First-principles data

MnEuSbF (space group P4/nmm)
functional: r2SCAN meta-GGA
remark: without LO-TO splitting
highest Γ-point phonon frequency: 256 cm⁻¹

MoW3Se2S6 (space group P3m1)
functional: r²SCAN+rVV10
W-projected mean phonon frequency: 174 cm⁻¹
Mo-projected mean phonon frequency: 242 cm⁻¹
Se-projected mean phonon frequency: 209 cm⁻¹
S-projected mean phonon frequency: 328 cm⁻¹

BiO(NO3) (bismuthyl nitrate) (space group Aem2)
functional: r²SCAN+rVV10
enthalpy of formation: -0.77 eV per atom

CrAg6F12 (space group R-3)
functional: r2SCAN meta-GGA
rms thermal displacement of Ag atoms parallel to c at 298 K: 0.128 Å
r.m.s. amplitude of thermal vibration of Ag transverse to the c-axis at T = 298 K: 0.140 Å
rms thermal displacement of Cr atoms parallel to c at 298 K: 0.111 Å
r.m.s. amplitude of thermal vibration of Cr transverse to the c-axis at T = 298 K: 0.111 Å
rms thermal displacement of F atoms parallel to c at 298 K: 0.173 Å
r.m.s. amplitude of thermal vibration of F transverse to the c-axis at T = 298 K: 0.171 Å

GeSiSe3 (space group C2/m), at 600 K
functional: r²SCAN+rVV10
lattice thermal conductivity κ_L: 2.2 W m⁻¹ K⁻¹
κ_lat without phonon-isotope scattering: 2.3 W m⁻¹ K⁻¹
lattice thermal conductivity at a grain size of 100 nm: 1.9 W m⁻¹ K⁻¹
phonon thermal diffusivity: 1.4 mm²/s
isochoric heat capacity Cv: 1.61 MJ/(m³ K)
anharmonic phonon line width in % of frequency (heat-capacity-weighted average): 2.6

LuCsS2 (space group R-3m), electron transport
functional: r²SCAN+SOC
maximum power factor divided by relaxation time at 300 K: 11 ×10¹⁰ W/(m K² s)
maximum power factor divided by relaxation time at 600 K: 30 ×10¹⁰ W/(m K² s)
maximum power factor divided by relaxation time at 900 K: 55 ×10¹⁰ W/(m K² s)

Mg3CuO4 (space group Cmmm)
functional: r²SCAN and HSE06
maximum polar-mode LO frequency ω_LO: 733 cm⁻¹

LaSiBO5 (space group P31)
functional: r2SCAN meta-GGA
remark: without LO-TO splitting
highest Γ-point phonon frequency: 1142 cm⁻¹